Crystal & Symmetry & System & Functional & Remark & Result \\
\hline
Mn₄CdSe₄Te & Cm, #8 & constrained to the CdZn₄Se₄Te lattice & PBEsol & - & ⟨d_NN⟩ 2.479 Å; ⟨d_NN⟩ (Mn site, 4-fold coordination) 2.500 Å \\
GaHg₂AgS₄ & I4̄2m, #121 & (001) biaxial strain, ε_∥ = +2%, ε_⊥ = 0 & HSE06 & - & ⟨d_NN⟩ 2.425 Å; minimum first-shell distance around Hg 2.591 Å; longest Hg–X distance (X = first-shell neighbor) 2.591 Å \\
VTa2B2 & P4/mbm & on the lattice of VMo2B2 & r2SCAN & - & ⟨d_NN⟩ 2.141 Å; ⟨d_NN⟩ (Ta site, 6-fold coordination) 2.347 Å \\
AlGaNP & P3m1, #156 & under uniaxial strain of -2.25% in the [112̄0] direction, other dimensions fixed & r2SCAN & - & ⟨d_NN⟩ 2.033 Å; minimum first-shell distance around Ga 2.066 Å; longest Ga–X distance (X = first-shell neighbor) 2.342 Å \\
Mo₂ZrO₈ & C2/m, #12 & [100], [010] shear strain component = +1.12% & r2SCAN+D3(BJ) & - & ⟨d_NN⟩ 1.785 Å; minimum first-shell distance around Mo 1.710 Å; longest Mo–X distance (X = first-shell neighbor) 1.793 Å \\
Bi₂Sr₂O₇ & Imma, #74 & under uniaxial strain of -2.4% in the [001] direction, other dimensions fixed & HSE06 & - & ⟨d_NN⟩ 2.123 Å; minimum first-shell distance around O 2.018 Å; longest O–X distance (X = first-shell neighbor) 2.124 Å \\
Sb₂Se₂Te & R3̄m, #166 & [112̄0], [0001] shear strain component = +1.5% & HSE06+D3 & - & ⟨d_NN⟩ 2.850 Å; minimum first-shell distance around Se 2.783 Å; longest Se–X distance (X = first-shell neighbor) 2.789 Å \\
Al₂InNiAu₂Ti₃ & Amm2, #38 & constrained to the Ti₃Ir₂NiInAl₂ lattice & r2SCAN & - & ⟨d_NN⟩ 2.548 Å; ⟨d_NN⟩ (Au site, 11-fold coordination) 2.780 Å \\
AlTi₂N MAX phase & - & under uniaxial strain of +2% in the [11̄00] direction, other dimensions fixed & r2SCAN & - & ⟨d_NN⟩ 2.270 Å; minimum first-shell distance around Ti 2.081 Å; longest Ti–X distance (X = first-shell neighbor) 2.101 Å \\
CsRbCd2Bi2 & P4mm & on the lattice of CsRbMg2Bi2 & r2SCAN & - & ⟨d_NN⟩ 3.291 Å; ⟨d_NN⟩ (Cd site, 4-fold coordination) 3.055 Å \\
Zn₃Hg₂S₂Te₃ & R3m, #160 & [11̄00], [112̄0] shear strain component = +3% & r2SCAN & - & ⟨d_NN⟩ 2.520 Å; minimum first-shell distance around S 2.313 Å; longest S–X distance (X = first-shell neighbor) 2.602 Å \\
β-WP₂ & - & (100) biaxial strain, ε_∥ = +2%, ε_⊥ = 0 & r2SCAN & - & ⟨d_NN⟩ 2.296 Å; minimum first-shell distance around P 2.190 Å; longest P–X distance (X = first-shell neighbor) 2.190 Å \\
RbO₂Cl & Cmcm, #63 & [001], [100] shear strain component = +1.8% & r2SCAN & - & ⟨d_NN⟩ 1.915 Å; minimum first-shell distance around Cl 1.573 Å; longest Cl–X distance (X = first-shell neighbor) 1.573 Å \\
ZnPb₂HgTe₄ & C2/m, #12 & constrained to the HgSn₂ZnTe₄ lattice & r2SCAN & - & ⟨d_NN⟩ 2.956 Å; ⟨d_NN⟩ (Pb site, 6-fold coordination) 3.176 Å \\
SnPdBaSi₂ & I4mm, #107 & [001], [110] shear strain component = +4.5% & r2SCAN & - & ⟨d_NN⟩ 2.716 Å; minimum first-shell distance around Sn 2.752 Å; longest Sn–X distance (X = first-shell neighbor) 2.827 Å \\
AlGa₂In₂As₅ & Imm2, #44 & constrained to the In₂Ga₂AlSb₅ lattice & r2SCAN & - & ⟨d_NN⟩ 2.684 Å; ⟨d_NN⟩ (As site, 4-fold coordination) 2.733 Å \\
Al₃Li & Cmmm, #65 & constrained to the ZnAl₃ lattice & r2SCAN & - & ⟨d_NN⟩ 2.794 Å; ⟨d_NN⟩ (Li site, 12-fold coordination) 2.807 Å \\
CaPdF6 & Fm-3m & on the lattice of SrPdF6 & r2SCAN & - & ⟨d_NN⟩ 1.988 Å; ⟨d_NN⟩ (Ca site, 6-fold coordination) 2.367 Å \\
rock-salt AgCl & - & under uniaxial strain of +1.6% in the [111] direction, other dimensions fixed & r2SCAN & - & ⟨d_NN⟩ 2.787 Å; minimum first-shell distance around Cl 2.787 Å; longest Cl–X distance (X = first-shell neighbor) 2.787 Å \\
SnY₂S & R3̄m, #166 & constrained to the Y₂GeS lattice & PBEsol & - & ⟨d_NN⟩ 2.774 Å; ⟨d_NN⟩ (Sn site, 6-fold coordination) 2.936 Å \\
Pt₅Rh & Cmmm, #65 & (010) biaxial strain, ε_∥ = +3%, ε_⊥ = 0 & r2SCAN & - & ⟨d_NN⟩ 2.797 Å; minimum first-shell distance around Pt 2.797 Å; longest Pt–X distance (X = first-shell neighbor) 2.852 Å \\
chalcopyrite AlCuS₂ & - & under uniaxial strain of +3% in the [001] direction, other dimensions fixed & r2SCAN & - & ⟨d_NN⟩ 2.296 Å; minimum first-shell distance around Cu 2.332 Å; longest Cu–X distance (X = first-shell neighbor) 2.332 Å \\
Ba₂N & P4/nmm, #129 & constrained to the Ba₂O lattice & PBEsol & doubtful & ⟨d_NN⟩ 2.420 Å; ⟨d_NN⟩ (N site, 5-fold coordination) 2.639 Å \\
wurtzite ZnO & - & [11̄00], [112̄0] shear strain component = +4.5% & HSE06 & - & ⟨d_NN⟩ 1.977 Å; minimum first-shell distance around Zn 1.977 Å; longest Zn–X distance (X = first-shell neighbor) 1.987 Å \\